Q: What does HSE06 give for a neutral Sb-on-Te antisite (site 2 of 3) in La2SbTe3 (P4/nmm) (24-atom cell, from the pure elements) (remark: doubtful: it includes the strain energy of another functional's geometry)?
A: The formation energy E_f is 1.85 eV.

Q: What does r²SCAN give for a neutral Na vacancy defect (site 3 of 4) in Co1 Na4 O4 (P-1) (36-atom cell, from the pure elements) (remark: not the ground state)?
A: The formation energy E_f is 3.27 eV.

Q: What does GGA-PBEsol give for a neutral N vacancy defect (4-fold site) in Ge1 N4 Si1 Zr1 (I2_12_12_1) (28-atom cell, from the pure elements)?
A: The formation energy E_f is 2.79 eV.

Q: What does HSE06 give for a neutral N vacancy (next to 3 Mo, 1 Ta and 2 W) in TaWMo2N4 (C2) (24-atom cell, from the pure elements) (remark: doubtful: it includes the strain energy of another functional's geometry)?
A: The formation energy E_f is 0.29 eV.